According to ωB97M-V//ωB97X-D3(BJ), gaseous ZnCl(NMe2) (name: chloro(dimethylamido)zinc) has a cation energy change on optimisation from the neutral molecule's geometry of -0.16 eV.
According to ωB97M-V//ωB97X-D3(BJ), gaseous MgEt(OH) (name: ethyl(hydroxo)magnesium) has a cation energy change on optimisation from the neutral molecule's geometry of -0.70 eV.
At the ωB97M-V//ωB97X-D3(BJ) level, gaseous NiCl2(NH3) (name: amminedichloronickel) (remark: a ground state's spin is unsure; spin-contaminated) shows a cation energy change on optimisation from the neutral molecule's geometry of -0.37 eV.
According to ωB97M-V//ωB97X-D3(BJ), gaseous Ti(MeCp)I3 (name: triiodo(methylcyclopentadienyl)titanium) has a cation relaxation energy (E_rearranged − E_neutral geometry) of -0.34 eV and an energy change of the anion on relaxation from the neutral geometry of -0.46 eV.
At the ωB97M-V//ωB97X-D3(BJ) level, gaseous AlCpCl2 (name: dichloro(cyclopentadienyl)aluminium) shows a cation energy change on optimisation from the neutral molecule's geometry of -0.49 eV.
At the ωB97M-V//ωB97X-D3(BJ) level, gaseous Ge(SiCl3)Cl3 (name: trichloro(trichlorosilyl)germane) shows a cation energy change on optimisation from the neutral molecule's geometry of -0.73 eV and an energy change of the anion on relaxation from the neutral geometry of -1.48 eV.
According to ωB97M-V//ωB97X-D3(BJ), gaseous SeH(OtBu) (name: (tert-butoxo)hydridoselenium) (remark: the ion is at best metastable) has a cation energy change on optimisation from the neutral molecule's geometry of -0.57 eV.
According to ωB97M-V//ωB97X-D3(BJ), gaseous W(O)H2 (name: dihydridooxotungsten) has a cation energy change on optimisation from the neutral molecule's geometry of -1.31 eV.